{"formula": "Sc3CoAu2 intermetallic", "sg": "P4/mmm", "xc": "PBEsol", "remark": "without LO-TO splitting", "highest-frequency Γ mode without LO–TO splitting [cm-1]": 275}
{"formula": "beryllium zinc telluride BeZn2Te3", "sg": "P3m1", "case": "at a pressure of 1 GPa", "xc": "r2SCAN", "remark": "without LO-TO splitting", "highest-frequency Γ mode without LO–TO splitting [cm-1]": 470}
{"formula": "B2 rhodium aluminide", "sg": "Pm-3m", "case": "+2% strain applied along the [110] axis", "xc": "vdW-DF-cx", "remark": "without LO-TO splitting", "highest-frequency Γ mode without LO–TO splitting [cm-1]": 298}
{"formula": "titanium rhodium germanide TiRh2Ge2", "sg": "I4/mmm", "xc": "PBEsol", "remark": "without LO-TO splitting", "highest-frequency Γ mode without LO–TO splitting [cm-1]": 346}
{"formula": "lead titanium niobium oxide Pb2TiNbO6", "sg": "P4/mmm", "case": "biaxially strained by +2% in the (001) plane, cell otherwise fixed", "xc": "CHGNet 0.3.0 (machine-learned potential)", "remark": "without LO-TO splitting", "highest-frequency Γ mode without LO–TO splitting [cm-1]": 428}
{"formula": "rock-salt ZrC", "sg": "Fm-3m", "case": "+1% uniaxial strain along [111]", "xc": "SG4", "remark": "without LO-TO splitting", "highest-frequency Γ mode without LO–TO splitting [cm-1]": 449, "lab value": "unstrained ZrC (Fm-3m): zone-centre TO phonon 13 THz (zone-centre optical mode, TO and LO not distinguished)"}
{"formula": "magnesium cadmium oxide MgCd3O4", "sg": "P-43m", "case": "-0.75% strain applied along the [110] axis", "xc": "HSE06", "remark": "without LO-TO splitting", "highest-frequency Γ mode without LO–TO splitting [cm-1]": 507}
{"formula": "barium copper oxide BaCu2O2", "sg": "I41/amd", "xc": "r2SCAN", "remark": "without LO-TO splitting", "highest-frequency Γ mode without LO–TO splitting [cm-1]": 612}
{"formula": "VNO2F6", "sg": "Cmmm", "case": "at a pressure of 1 GPa", "xc": "HSE06+D3(BJ)", "remark": "without LO-TO splitting", "highest-frequency Γ mode without LO–TO splitting [cm-1]": 2529}
{"formula": "strontium iron copper oxide Sr3FeCu2O6", "sg": "C2/m", "case": "constrained to the Ca3FeCu2O6 lattice", "xc": "PBEsol", "remark": "without LO-TO splitting", "highest-frequency Γ mode without LO–TO splitting [cm-1]": 614}
{"formula": "Ti2Bi5Se12", "sg": "C2/m", "xc": "r2SCAN", "remark": "without LO-TO splitting", "highest-frequency Γ mode without LO–TO splitting [cm-1]": 267}
{"formula": "Pt3Ag2Cu", "sg": "P-3m1", "xc": "EAM (force field)", "remark": "without LO-TO splitting", "highest-frequency Γ mode without LO–TO splitting [cm-1]": 234}
{"formula": "Be4CdS2Se3", "sg": "Imm2", "xc": "PBEsol", "remark": "without LO-TO splitting", "highest-frequency Γ mode without LO–TO splitting [cm-1]": 597}
{"formula": "TaNb2Mo2Rh intermetallic", "sg": "I4mm", "case": "at a pressure of 16 GPa", "xc": "PET-OMAD-S (machine-learned potential)", "remark": "without LO-TO splitting", "highest-frequency Γ mode without LO–TO splitting [cm-1]": 278}
{"formula": "PdPtNiSi3", "sg": "R3m", "xc": "PBEsol", "remark": "without LO-TO splitting", "highest-frequency Γ mode without LO–TO splitting [cm-1]": 386}
{"formula": "Eu2PdCuP2", "sg": "P-6m2", "xc": "MACE-MPA-0 (machine-learned potential)", "remark": "without LO-TO splitting", "highest-frequency Γ mode without LO–TO splitting [cm-1]": 289}
{"formula": "ZnPd2Cu", "sg": "Fm-3m", "case": "-1.6% biaxial strain in the (110) plane", "xc": "HSE06", "remark": "without LO-TO splitting", "highest-frequency Γ mode without LO–TO splitting [cm-1]": 229}
{"formula": "Be4Te3O", "sg": "P-43m", "xc": "r2SCAN", "remark": "without LO-TO splitting", "highest-frequency Γ mode without LO–TO splitting [cm-1]": 567}
{"formula": "TaHfV2N4", "sg": "Pmm2", "xc": "MACE-MPA-0 (machine-learned potential)", "remark": "without LO-TO splitting", "highest-frequency Γ mode without LO–TO splitting [cm-1]": 618}
{"formula": "AlNb2SiGe", "sg": "Imm2", "xc": "HSE06", "remark": "without LO-TO splitting", "highest-frequency Γ mode without LO–TO splitting [cm-1]": 432}
{"formula": "Cu2SiO3", "sg": "Cmc21", "case": "biaxially strained by +1.6% in the (100) plane, cell otherwise fixed", "xc": "PET-MAD-S 1.6+D3(BJ) (machine-learned potential)", "remark": "without LO-TO splitting", "highest-frequency Γ mode without LO–TO splitting [cm-1]": 1122}
{"formula": "silver cadmium selenide Ag2CdSe4", "sg": "I41/a", "case": "at a pressure of 8 GPa", "xc": "r2SCAN", "remark": "without LO-TO splitting", "highest-frequency Γ mode without LO–TO splitting [cm-1]": 245}
{"formula": "antiperovskite Sr3PbO", "sg": "Pm-3m", "case": "+1% biaxial strain in the (110) plane", "xc": "PBEsol", "remark": "without LO-TO splitting", "highest-frequency Γ mode without LO–TO splitting [cm-1]": 237}
{"formula": "barium magnesium germanide Ba2Mg3Ge", "sg": "R-3m", "xc": "r2SCAN", "remark": "without LO-TO splitting", "highest-frequency Γ mode without LO–TO splitting [cm-1]": 267}
{"formula": "ZnGeIn4O8", "sg": "R3m", "xc": "PBEsol", "remark": "without LO-TO splitting", "highest-frequency Γ mode without LO–TO splitting [cm-1]": 563}
{"formula": "LaSn2 intermetallic", "sg": "Fd-3m", "xc": "optB88-vdW", "remark": "without LO-TO splitting", "highest-frequency Γ mode without LO–TO splitting [cm-1]": 158}
{"formula": "gold gallium tin sulfide AuGaSnS4", "sg": "I-4", "xc": "r2SCAN", "remark": "without LO-TO splitting", "highest-frequency Γ mode without LO–TO splitting [cm-1]": 352}
{"formula": "rubidium cesium gallium fluoride RbCsGaF5", "sg": "Pmmm", "xc": "r2SCAN", "remark": "without LO-TO splitting", "highest-frequency Γ mode without LO–TO splitting [cm-1]": 514}
{"formula": "LaNi3Cu2 intermetallic", "sg": "P6/mmm", "case": "biaxially strained by -2.4% in the (0001) plane", "xc": "HSE06", "remark": "without LO-TO splitting", "highest-frequency Γ mode without LO–TO splitting [cm-1]": 285}
{"formula": "L12 Pd3Ti", "case": "biaxially strained by +1.5% in the (111) plane", "xc": "AM05", "remark": "without LO-TO splitting", "highest-frequency Γ mode without LO–TO splitting [cm-1]": 216}
{"formula": "Au3Hg2 intermetallic", "sg": "I4/mmm", "xc": "r2SCAN", "remark": "without LO-TO splitting", "highest-frequency Γ mode without LO–TO splitting [cm-1]": 113}
{"formula": "Hf2TiNbN4", "sg": "P3m1", "xc": "PBEsol", "remark": "without LO-TO splitting", "highest-frequency Γ mode without LO–TO splitting [cm-1]": 674}